Computed values

1. V3Mn2Al2 [R-3m]: GGA-PBEsol electronic density of states near the Fermi level (within about 0.4 eV) 0.783 states/eV per atom, spin polarization near EF -20.87 %, largest local spin magnetic moment μ_spin 0.707 Bohr magnetons
2. Mg3CdZn2Te6 [P1], antimony-for-tellurium substitution (SbTe) (site 5 of 6), 1 out of 24: DFT-LDA (remark: doubtful: it includes the strain energy of another functional's geometry) substitution energy E_sub 2.1 eV
3. ordered Mg2.5Zn0.5Ga2 [P4/mmm]: r²SCAN electronic density of states near the Fermi level (within about 0.4 eV) 0.323 states/eV per atom
4. Hf5NbRu6 [Immm]: r2SCAN+SOC electronic density of states near the Fermi level (within about 0.4 eV) 0.452 states/eV per atom
5. stannite Cu2CdGeS4, (100)-oriented surface, 5.5-Å-thick slab: r²SCAN E_vac − E_VBM 5.6 eV
6. ordered Mg0.5Cd0.5Se [Cm], chlorine-for-selenium substitution (ClSe) (site 5 of 6), 1 out of 18: TM calculated maximum gap around the Fermi energy 1.625 eV, calculated E_gap (HOMO-LUMO) 0.000 eV
7. C14 TaCo2, gallium-for-cobalt substitution (GaCo) (site 2 of 2), 4.17% Ga doping: r²SCAN electronic density of states near the Fermi level (within about 0.4 eV) 1.152 states/eV per atom, spin polarization near EF -15.43 %, net μ_spin per cell 39.45 Bohr magnetons, largest local spin magnetic moment μ_spin 1.726 Bohr magnetons
8. BaLaTe2 [P4/mmm], selenium-for-tellurium substitution (SeTe) (next to 4 Ba and 2 La), 1 out of 16: HSE electronic density of states near the Fermi level (within about 0.4 eV) 0.372 states/eV per atom
9. Au2AgSn4 [R-3m]: GGA-PBEsol cell volume per atom 23 A^3/atom
10. GeSiC3 [Cm], neutral C vacancy (next to 3 C), 50-atom cell: DFT-LDA electronic density of states near the Fermi level (within about 0.4 eV) 0.159 states/eV per atom
11. SrCaZnP2 [Cmc21]: GGA-PBEsol (remark: without LO-TO splitting) top zone-centre optical mode 295 1/cm
12. Sc2InAlN4 [P4/mmm]: MACE-MPA-0+D3(BJ) (machine-learned potential) G_Hill 133.8 GPa, Hill-averaged Young's modulus 331.5 GPa, C11 414.2 GPa, C12 95.66 GPa, C13 127.5 GPa, C33 370.8 GPa
13. Al3InPSb3 [Pm]: PET-OMat-S (machine-learned potential) cell volume per atom 29 A^3/atom
14. TiVAl2 [I4/mmm], (100)-oriented surface, 7.7-Å-thick slab: r²SCAN electronic density of states near the Fermi level (within about 0.2 eV) 0.661 states/eV per atom
15. K2Li4AsSb [Pmm2], silicon-for-antimony substitution (SiSb), 1 out of 4: GGA-PBEsol (remark: doubtful: the moment doesn't fit the electron count, so bands are partly filled on this k-mesh) net μ_spin per cell 0.778 Bohr magnetons, largest local spin magnetic moment μ_spin 0.218 Bohr magnetons
16. Zr7C2N5 [P-1], neutral vacant zirconium site (VZr) (next to 6 N), 28-atom supercell, referenced to the pure elements: PET-OMat-S (machine-learned potential) defect formation enthalpy ΔHf 3.4 eV
17. Ti3FeN [Cmcm]: r2SCAN+rVV10 electronic density of states near the Fermi level (within about 0.2 eV) 0.606 states/eV per atom
18. LiCd2InTe4 [I-42m], tin-for-indium substitution (SnIn), 1 out of 4: HSE (remark: doubtful: it includes the strain energy of another functional's geometry) substitution energy E_sub 1.3 eV
19. Rb2NaRhBr6 [P-3m1], (10-10)-oriented surface, 12.7-Å-thick slab: PET-MAD-S 1.6 (machine-learned potential) surface formation energy 0.1 J/m2
20. Mn2Co2SiGe [P-6m2], (11-20)-oriented surface, 6.0-Å-thick slab: MACE-MPA-0 (machine-learned potential) surface formation energy 1.8 J/m2
21. Mo4Cr3 [P6/mmm], neutral Mo vacancy (14-fold site), 28-atom cell, Cr-rich: r²SCAN defect formation enthalpy ΔHf 3.0 eV
22. AlPS2Se2 [P222], neutral Al vacancy (next to 4 S), 24-atom cell, from the pure elements: DFT-LDA (remark: doubtful: it includes the strain energy of another functional's geometry) defect formation enthalpy ΔHf 4.9 eV
23. YScN2 [R-3m], neutral vacant yttrium site (VY), 28-atom supercell, referenced to the pure elements: HSE (remark: doubtful: it includes the strain energy of another functional's geometry) defect formation enthalpy ΔHf 10.0 eV
24. SnHgS2 [P-1]: r²SCAN formation enthalpy -0.3 eV/atom